First-principles data

A nanosheet of In₆Te₂Se₃S [Cm, #8] (2 layers) was studied in revPBE+D3(BJ) (remark: doubtful), where its electron affinity χ equals 4.30 eV.
Within rev-vdW-DF2, a nanosheet of HfSSe [P2/m, #10] (3 layers) is found to have an electron affinity χ of 5.43 eV.
Within DFT-PBE, a nanosheet of SnMgI₅Br (remark: doubtful) is found to have an electron affinity χ of 5.38 eV.
Within DFT-PBEsol, the (110) surface of SnGe [F-43m] (8.6 Å film, hydrogen-capped) is found to have an electron affinity χ of 3.78 eV.